HSE12s run on AgHfZr₂ in P4/mmm finished: electronic density of states near the Fermi level (within about 0.2 eV) = 0.673 states/eV per atom
r2SCAN+SOC run on Au₄InSc₅ in P4/mmm, (101)-oriented surface, film 6.6 angstroms in thickness finished: work function Φ = 3.64 eV
MS-B86bl run on Nb6MnRh in Pm-3, Au substituting for Rh, 1 in 4 (remark: doubtful: it includes the strain energy of another functional's geometry) finished: substitution energy = 0.41 eV
PBEsol run on Ga₂PdY in Cmcm, point defect V_Pd×, 32 atoms per supercell finished: electronic density of states near the Fermi level (within about 0.4 eV) = 0.454 states/eV per atom
HSE06 run on SrGe2 in Pnma, La substituting for Sr (9-fold site), 1 in 8 finished: calculated largest spacing between adjacent energy levels near the Fermi level = 0.288 eV, calculated highest occupied to lowest unoccupied eigenvalue gap = 0.000 eV
HSE06 run on cubic monocalcium silicate perovskite, point defect Pd_Si, doped with 25% palladium finished: a-axis lattice constant = 3.645 Å, doped-site bond distance d_avg, averaged over the 6 nearest neighbours = 1.917 Å, atomic volume change ΔΩ/Ω0 = 6.695 %
HSE06 run on Ga₃In₃STe₅, point defect Te_S× in a sheet, 60 atoms per supercell finished: out-of-plane distance between the outermost atoms = 5.935 Å, average nearest-neighbor outward relaxation at the defect site = 0.088 Å, maximum host-atom displacement Δr_max = 0.178 Å
HSE06 run on Zr2Ti3VN8 in Cm finished: formation enthalpy = -1.52 eV per atom
PBEsol run on GeHgK₂Se₄ in I4̄2m finished: me* = 0.41 m_0
HSE06 run on AlCo₂Zr₂ in P4/mbm, (100)-oriented surface, film 10.3 angstroms in thickness finished: electronic density of states near the Fermi level (within about 0.2 eV) = 0.520 states/eV per atom
r²SCAN run on ordered Cd₀.₆Hg₀.₄Se₀.₂Te₀.₈ in R3m finished: a-axis lattice constant = 4.586 Å, cell length c = 56.05 Å
rev-vdW-DF2 run on PdZn₅ in Amm2, (110)-oriented surface, film 4.6 angstroms in thickness (remark: doubtful: it includes the strain energy of another functional's geometry) finished: specific surface energy = 0.89 J/m^2
r2SCAN+SOC run on CuGaPt₂ in I4/mmm, (100)-oriented surface, film 6.0 angstroms in thickness finished: work function Φ = 4.94 eV
PBEsol run on PRhTi in P31m, point defect Rh_Ti×, 27 atoms per supercell finished: electronic density of states near the Fermi level (within about 0.4 eV) = 0.655 states/eV per atom
optB86b-vdW run on Al₆Au₃Co in P3m1, point defect V_Au× (next to 8 Al and 3 Au), 40 atoms per supercell finished: electronic density of states near the Fermi level (within about 0.4 eV) = 0.251 states/eV per atom
PET-OMAD-S (machine-learned potential) run on PdS₂V in P6̄m2, (112̄0)-oriented surface, film 7.7 angstroms in thickness finished: specific surface energy = 1.23 J/m^2
r2SCAN+rVV10 run on trinickel silicide in Pm3̄m, point defect Li_Ni, 1/24 substitution finished: electronic density of states near the Fermi level (within about 0.4 eV) = 0.504 states/eV per atom
r²SCAN run on AgAlZr in Cmcm finished: electronic density of states near the Fermi level (within about 0.2 eV) = 0.435 states/eV per atom
AM05 run on Co₂Nb₂Rh in P4/mbm finished: electronic density of states near the Fermi level (within about 0.4 eV) = 0.925 states/eV per atom
HSE06 run on BaMgAu2Ga in I-4m2, (100) surface, 8.9 Å film (remark: doubtful: it includes the strain energy of another functional's geometry) finished: specific surface energy = 0.74 J/m^2
OFR2 run on CNTa₂ in P6̄m2 (remark: doubtful: it includes the strain energy of another functional's geometry) finished: formation enthalpy = -0.86 eV per atom
r2SCAN+SOC run on CuHf₄Ir₃ in I4/mmm finished: formation enthalpy = -0.81 eV per atom
MS2 run on CsKSSr₂Te₂ in Cm (remark: doubtful: it includes the strain energy of another functional's geometry) finished: formation enthalpy = -1.49 eV per atom
PBEsol run on Ca4Co4B3C in I4mm finished: average volume per atom = 16.2 Å³ per atom